{"formula": "(101)-oriented alpha-cristobalite SiO2 with a silanol number of 4.9 OH/nm2 (all single silanols)", "case": "reaction O-GeCl3* + NH3 → O-GeCl2(NH2)* + HCl (co-reactant's ligand exchange; following O-H* + GeCl4 → O-GeCl3* + HCl; the grafted Ge is bonded to one O of the surface), 1.63 nm² cell", "xc": "r2SCAN+rVV10", "highest occupied level of the slab relative to the vacuum level before the reaction [eV]": -8.19, "pre-reaction slab LUMO (vs. vacuum) [eV]": -3.06, "change in the supercell dipole moment along the outward surface normal from the pre-reaction surface to the TS [e Å]": -0.07}
{"formula": "amorphous Si3N4 with 4.3 NH2 and 4.3 NH per nm²", "case": "etch step (*N)SiF3 + HF(g) + HF(g) → *NH + HF(g) + SiF4(g) (HF breaking the last Si-N back bond, with a second HF as the proton's relay; once the site has reacted with 2 HF), at the Si that starts bonded to F at 1.57, F at 1.58, F at 1.59 and N at 1.68 Å, whose 1.68 Å bond breaks, 1.16 nm² cell", "xc": "r2SCAN+rVV10", "remark": "one patch of a glass that a learned potential made; one site of one small amorphous model; the reference surface relaxed to a lower form; the surface is metastable, as it has a lower form", "highest occupied level of the slab relative to the vacuum level before reaction [eV]": -5.09, "E_LUMO (slab, before reaction, vs. vacuum) [eV]": -0.94}
{"formula": "Si0.5Ge0.5(100)-(2×1), with one Cl on each dimer atom", "case": "etch step (*Ge)(*Si)SiCl2 + HCl(g) → (*Ge)SiCl3 + *SiH (HCl breaking the Si-Si back bond; once the site has reacted with 1 HCl), 1.22 nm² cell", "xc": "r2SCAN+rVV10", "remark": "includes the strain of a crowded layer; its k-points omit Γ, so the gap may be too wide; one random arrangement of the alloy", "highest occupied level of the slab relative to the vacuum level before reaction [eV]": -6.30, "E_LUMO (slab, before reaction, vs. vacuum) [eV]": -4.77}
{"formula": "(2×1)-reconstructed Si(100) surface with each dimer atom capped by a single Br", "case": "etch step (*Si)2(*SiBr)SiBr + Cl2(g) → (*Si)2SiBrCl + *SiBrCl (Cl2 breaking the Si-Si dimer bond), 1.18 nm² cell", "xc": "r2SCAN+rVV10", "remark": "its k-points omit Γ, so the gap may be too wide", "highest occupied level of the slab relative to the vacuum level before reaction [eV]": -5.95, "E_LUMO (slab, before reaction, vs. vacuum) [eV]": -4.47}